Calculated properties

When V10B4PbSi (I422, no. 97) is calculated with LAK (remark: doubtful: it includes the strain energy of another functional's geometry), the energy of mixing from V5B2Si and V5B2Pb in the I4/mcm structure is 24.02 meV/atom.